Simulation summary

[PET-OMAD-S (machine-learned potential)] ZnRb2SiTe4 (I-42m): bulk modulus B_0 = 19 GPa
[PET-OMat-S (machine-learned potential)] ordered Sr0.25Ca0.75NiC (I-42m): bulk modulus B_0 = 92 GPa
[MACE-MPA-0 (machine-learned potential)] Al2Lu5YO2 (I4/mmm): bulk modulus B_0 = 82 GPa
[PET-MAD-S 1.6 (machine-learned potential)] HgCa2F6 (Immm): bulk modulus B_0 = 90 GPa